compound & space group & system & functional & remark & result \\
\hline
Cs$_3$As$_2$Cl$_9$ & P$\bar{3}$m1, no. 164 & Rb dopant on a Cs site (RbCs) (site 2 of 2), 1 in 6 & DFT-PBEsol & - & calculated largest energy gap near the Fermi level 2.395 eV; calculated energy of the lowest unoccupied state relative to the highest occupied state 2.395 eV \\
ZnGaAlSe3Te & P1 & Sb substituting for Te, 1 in 5 & DD-r2SCANH & - & calculated largest energy gap near the Fermi level 1.627 eV; calculated energy of the lowest unoccupied state relative to the highest occupied state 1.627 eV; total spin moment per cell 1 Bohr magnetons; largest local spin magnetic moment μ$_{spin}$ 0.357 Bohr magnetons \\
LaRhGa & P63/mmc & (11-20) surface, 4.4 Å film & DFT-r2SCAN & - & calculated band gap E$_g$ 0.0 eV \\
Hg$_3$Tl$_2$Se$_4$ & C2/c, no. 15 & P dopant on a Se site (PSe) (site 1 of 2), 1 in 16 & DFT-HSE06 & doubtful: it includes the strain energy of another functional's geometry & substitution energy E$_{sub}$ 2.2 eV \\
Fe2Co2Ni & I4mm & - & DFT-PBEsol & - & net magnetic moment μ 1.7 μB per atom \\
Ti10AlGa & C2/m & - & WC & - & calculated band gap E$_g$ 0.0 eV \\
Cd$_2$K$_2$STe$_2$ & C2/m, no. 12 & Cl dopant on a S site (ClS), 1 in 4 & r2SCAN+D3(BJ)-ATM & - & substitution energy E$_{sub}$ 0.2 eV \\
SrAsP2 & Cm & - & WC & - & average DOS within approximately ±0.4 eV of the Fermi level 0.087 states/eV per atom \\